Simulation summary

Formula & Space group & Case & Functional & Remark & Result \\
\hline
beta-Si₃N₄ & - & Mg incorporated on the Si sublattice neighboring a N vacancy (MgSi–VN), 3-fold Si-coordinated N site, mean distance 1.74 Å, total magnetic moment 1 μB for q = -2 and 0 μB for q = -3 & HSE06 & the pair isn't bound at some charges; such values missed their lab check & relaxation energy (charge -2, from the geometry of charge -3) 0.81 eV; Huang Rhys factor (charge -2, from the geometry of charge -3) 14; effective phonon energy (charge -2, along the -2/-3 configuration coordinate) 50 meV; relaxation energy (charge -3, from the geometry of charge -2) 0.80 eV; Huang Rhys factor (charge -3, from the geometry of charge -2) 13; effective phonon energy (charge -3, along the -2/-3 configuration coordinate) 52 meV \\
Ta & Im3̄m & tensile axis ∥ [221], all other σij = 0 & r2SCAN & past the first instability in r2SCAN & shortest Ta-Ta distance (among the unstrained crystal's neighbours, at the highest stress) 2.77 Å; longest Ta-Ta distance (among the unstrained crystal's neighbours, at the highest stress) 3.70 Å \\